Cr2 Mo1 N4 W1 (#156), biaxially strained by -2% in the (0001) plane / SevenNet-l3i5 (machine-learned potential) / cell volume per atom: 9.1 Å3/atom